Simulation summary

DFT-HSE06 gives W_Si in 3C-SiC (3C polytype, charge +1, spin 1/2, about D2d symmetry, nucleus: W with 4 C at 1.99 Å, part of the defect and with the most spin) (remark: transition-metal guests' couplings missed their lab check; the orbital term is left out, and may be large; the isotropic part lacks core polarization; in a test radical the isotropic part was over 25% off the all-electron value) an anisotropic ¹⁸³W hyperfine coupling constant b (A∥ = a + 2b) of -25.9 MHz. DD-PBE0 on HSE06 geometries predicts that Al on Hf's site next to W on Hf's site in monoclinic HfO2 (P21/c) (charge 0, spin 1/2, about C1 symmetry, nucleus: W with 7 O at 1.93 to 2.20 Å, part of the defect and with the most spin) (remark: transition-metal guests' couplings missed their lab check; the orbital term is left out, and may be large; the isotropic part lacks core polarization) has an anisotropic ¹⁸³W hyperfine coupling constant b (A∥ = a + 2b) of 36.8 MHz. DD-PBE0 on HSE06 geometries predicts that W_Al in w-AlN (charge +2, spin 1/2, about Cs symmetry, nucleus: W with 4 N at 1.90 to 1.96 Å, part of the defect and with the most spin) (remark: transition-metal guests' couplings missed their lab check; the orbital term is left out, and may be large; the isotropic part lacks core polarization) has an anisotropic ¹⁸³W hyperfine coupling constant b (A∥ = a + 2b) of 27.2 MHz. r2SCAN on HSE06 geometries predicts that a W_Hf-N_O pair in HfZrO₄ (Pc) (polar orthorhombic phase, Hf and Zr in alternate (001) planes, charge 0, spin 1/2, on the O site with 2 Hf and 1 Zr at a mean 2.11 Å, about C1 symmetry, nucleus: W with 1 N at 1.77 Å and 5 O at 1.99 to 2.30 Å, part of the defect and with the most spin) (remark: transition-metal guests' couplings missed their lab check; the orbital term is left out, and may be large; the isotropic part lacks core polarization; in a test radical the isotropic part was over 25% off the all-electron value) has an anisotropic ¹⁸³W hyperfine coupling constant b (A∥ = a + 2b) of -30.8 MHz.